First-principles data

DFT (r2SCAN) predicts that CaFe₂Al₂C [No. 123] has an elastic stiffness C11 of 241 GPa, an elastic stiffness C12 of 46.5 GPa, an elastic stiffness C13 of 49.3 GPa, an elastic stiffness C33 of 153 GPa, an elastic stiffness C44 of 84.1 GPa and an elastic stiffness C66 of 72.2 GPa. DFT (r2SCAN) gives ZnNbO₃F [No. 12] an elastic stiffness C44 of 37.8 GPa, an elastic stiffness C55 of 32.3 GPa, an elastic stiffness C66 of 15.0 GPa, an elastic stiffness C15 of 10.5 GPa, an elastic stiffness C25 of -3.1 GPa and an elastic stiffness C35 of -5.1 GPa. DFT (r2SCAN) predicts that Y₄Pt₃Au [No. 25] has an elastic stiffness C11 of 126 GPa, an elastic stiffness C12 of 89.2 GPa, an elastic stiffness C13 of 73.7 GPa, an elastic stiffness C22 of 146 GPa, an elastic stiffness C23 of 98.7 GPa and an elastic stiffness C33 of 161 GPa. r²SCAN+rVV10 predicts that beta-HBO₂ has an elastic stiffness C44 of 26.5 GPa, an elastic stiffness C55 of 30.6 GPa, an elastic stiffness C66 of 64.9 GPa, an elastic stiffness C15 of -31.9 GPa, an elastic stiffness C25 of -4.7 GPa and an elastic stiffness C35 of -11.6 GPa. DFT (r2SCAN) gives Ti₅CoGa₄ [No. 123] an elastic stiffness C11 of 204 GPa, an elastic stiffness C12 of 73.4 GPa, an elastic stiffness C13 of 105 GPa, an elastic stiffness C33 of 196 GPa, an elastic stiffness C44 of 94.5 GPa and an elastic stiffness C66 of 70.0 GPa. DFT (r2SCAN) predicts that TiTa₄W₅ [No. 123] has an elastic stiffness C11 of 348 GPa, an elastic stiffness C12 of 193 GPa, an elastic stiffness C13 of 192 GPa, an elastic stiffness C33 of 335 GPa, an elastic stiffness C44 of 58.2 GPa and an elastic stiffness C66 of 62.0 GPa. DFT (r2SCAN) gives NiIrIn₂ [No. 123] an elastic stiffness C11 of 238 GPa, an elastic stiffness C12 of 114 GPa, an elastic stiffness C13 of 146 GPa, an elastic stiffness C33 of 185 GPa, an elastic stiffness C44 of 79.1 GPa and an elastic stiffness C66 of 72.1 GPa. r²SCAN+rVV10 gives C₁₄H₁₈Cl₄MoN₂ [No. 12] an elastic stiffness C46 of -1.3 GPa. DFT (r2SCAN) predicts that AcZrAsO2 [Cmcm] has an elastic stiffness C44 of 59.5 GPa, an elastic stiffness C55 of 94.1 GPa and an elastic stiffness C66 of 62.8 GPa. r²SCAN+rVV10 predicts that Zn2SnTe4 [P-42m] has an elastic stiffness C11 of 53.7 GPa, an elastic stiffness C12 of 25.3 GPa, an elastic stiffness C13 of 30.6 GPa, an elastic stiffness C33 of 55.3 GPa, an elastic stiffness C44 of 29.8 GPa and an elastic stiffness C66 of 25.9 GPa. DFT (r2SCAN) predicts that SrMoON₂ [No. 1] has an elastic stiffness C44 of 58.1 GPa, an elastic stiffness C55 of 54.4 GPa, an elastic stiffness C66 of 82.7 GPa, an elastic stiffness C14 of -11.1 GPa, an elastic stiffness C15 of -0.8 GPa and an elastic stiffness C16 of 3.5 GPa. r²SCAN+rVV10 gives C14H14CdN6O3S2 [C2/c] an elastic stiffness C44 of 6.1 GPa, an elastic stiffness C55 of 11.3 GPa, an elastic stiffness C66 of 9.4 GPa, an elastic stiffness C15 of -14.1 GPa, an elastic stiffness C25 of -8.8 GPa and an elastic stiffness C35 of -3.4 GPa. r²SCAN+rVV10 predicts that Ba₃Sc₂Bi₄ [No. 12] has an elastic stiffness C44 of 15.0 GPa, an elastic stiffness C55 of 15.5 GPa, an elastic stiffness C66 of 18.6 GPa, an elastic stiffness C15 of 3.8 GPa, an elastic stiffness C25 of 0.4 GPa and an elastic stiffness C35 of 4.7 GPa. r²SCAN+rVV10 gives BaSbSe₂F [No. 2] an elastic stiffness C24 of 1.0 GPa, an elastic stiffness C25 of 1.3 GPa, an elastic stiffness C26 of -0.2 GPa, an elastic stiffness C34 of 1.5 GPa, an elastic stiffness C35 of 8.0 GPa and an elastic stiffness C36 of 0.2 GPa. DFT (r2SCAN) predicts that Ti₂TaRh₃ [No. 123] has an elastic stiffness C11 of 351 GPa, an elastic stiffness C12 of 130 GPa, an elastic stiffness C13 of 190 GPa, an elastic stiffness C33 of 299 GPa, an elastic stiffness C44 of 73.1 GPa and an elastic stiffness C66 of 46.0 GPa. r²SCAN+U predicts that MnH₂Se₂O₈ [No. 14] has an elastic stiffness C46 of 1.6 GPa. DFT (r2SCAN) gives PdAg₄Au₄ [No. 139] an elastic stiffness C11 of 190 GPa, an elastic stiffness C12 of 93.4 GPa, an elastic stiffness C13 of 117 GPa, an elastic stiffness C33 of 154 GPa, an elastic stiffness C44 of 41.0 GPa and an elastic stiffness C66 of 14.4 GPa. r²SCAN+U gives Ba₂LaMoO₆ [No. 12] an elastic stiffness C46 of -3.7 GPa. DFT (r2SCAN) gives TaVB₃ [No. 63] an elastic stiffness C11 of 523 GPa, an elastic stiffness C12 of 177 GPa, an elastic stiffness C13 of 167 GPa, an elastic stiffness C22 of 633 GPa, an elastic stiffness C23 of 123 GPa and an elastic stiffness C33 of 651 GPa. DFT (r2SCAN) gives KCu4AsS4 [P21] an elastic stiffness C44 of 24.0 GPa, an elastic stiffness C55 of 22.4 GPa, an elastic stiffness C66 of 18.9 GPa, an elastic stiffness C15 of 9.0 GPa, an elastic stiffness C25 of 5.3 GPa and an elastic stiffness C35 of 6.6 GPa. DFT (r2SCAN) gives Zr₃Se [No. 82] an elastic stiffness C11 of 188 GPa, an elastic stiffness C12 of 85.2 GPa, an elastic stiffness C13 of 72.7 GPa, an elastic stiffness C33 of 215 GPa, an elastic stiffness C44 of 45.1 GPa and an elastic stiffness C66 of 62.1 GPa. DFT (r2SCAN) gives Ti₆GeBi₂ [No. 189] an elastic stiffness C11 of 181 GPa, an elastic stiffness C12 of 93.7 GPa, an elastic stiffness C13 of 77.5 GPa, an elastic stiffness C33 of 164 GPa and an elastic stiffness C44 of 58.0 GPa. DFT (r2SCAN) gives CuInZrS₃ [No. 11] an elastic stiffness C44 of 26.5 GPa, an elastic stiffness C55 of 24.7 GPa, an elastic stiffness C66 of 22.7 GPa, an elastic stiffness C15 of 3.4 GPa, an elastic stiffness C25 of 4.0 GPa and an elastic stiffness C35 of 15.0 GPa. r²SCAN+U predicts that Mn2Ti3W(PO4)6 [R3] has an elastic stiffness C15 of 4.0 GPa. DFT (r2SCAN) predicts that Pd5Si [C2/m] has an elastic stiffness C44 of 68.6 GPa, an elastic stiffness C55 of 44.4 GPa, an elastic stiffness C66 of 32.2 GPa, an elastic stiffness C15 of 28.1 GPa, an elastic stiffness C25 of 3.0 GPa and an elastic stiffness C35 of -33.7 GPa. r²SCAN+rVV10 gives C₉H₁₃NOS₂ [No. 11] an elastic stiffness C44 of 3.4 GPa, an elastic stiffness C55 of 6.3 GPa, an elastic stiffness C66 of 4.8 GPa, an elastic stiffness C15 of -1.8 GPa, an elastic stiffness C25 of -0.1 GPa and an elastic stiffness C35 of 0.9 GPa. DFT (r2SCAN) gives La₃Y₁₃O₂₄ [No. 1] an elastic stiffness C45 of 9.6 GPa, an elastic stiffness C46 of -0.2 GPa and an elastic stiffness C56 of 0.0 GPa. DFT (r2SCAN) gives BiGa₂SbO₈ [No. 65] an elastic stiffness C11 of 491 GPa, an elastic stiffness C12 of 16.1 GPa, an elastic stiffness C13 of 106 GPa, an elastic stiffness C22 of 310 GPa, an elastic stiffness C23 of 179 GPa and an elastic stiffness C33 of 416 GPa. r²SCAN+rVV10 predicts that InSCl [No. 14] has an elastic stiffness C46 of -9.1 GPa. r²SCAN+rVV10 gives C₁₀H₁₀N₄ [No. 2] an elastic stiffness C45 of -7.0 GPa, an elastic stiffness C46 of 2.6 GPa and an elastic stiffness C56 of -0.5 GPa. DFT (r2SCAN) predicts that VMoAs₄ [No. 8] has an elastic stiffness C46 of 15.2 GPa. r²SCAN+U predicts that Mn2CrSbO6 [P21/c] has an elastic stiffness C44 of 84.3 GPa, an elastic stiffness C55 of 84.6 GPa, an elastic stiffness C66 of 104 GPa, an elastic stiffness C15 of 2.2 GPa, an elastic stiffness C25 of -3.0 GPa and an elastic stiffness C35 of 8.9 GPa.